DFT (PBEsol) run on orthorhombic Hf2Zr2H7O [Cmm2], superlattice period 1 + 1 (remark: doubtful) finished: average DOS within approximately ±0.4 eV of the Fermi level = 0.290 states/eV per atom
r2SCAN meta-GGA run on Tl2O, sheet, 2L, θ = 180°, Tl atop Tl finished: lattice parameter a = 3.524 Å, average nearest-neighbour interatomic distance = 2.540 Å, distance between the outermost atomic planes = 10.30 Å, distance between the centres of the two layers = 7.260 Å
DFT-LDA run on RuPtNi2Si4 [Pm] (remark: doubtful: it includes the strain energy of another functional's geometry) finished: ΔEf = -0.63 eV/atom
DFT (PBE) run on orthorhombic TiTaC [Cmmm] finished: volume per atom = 13.6 Å³/atom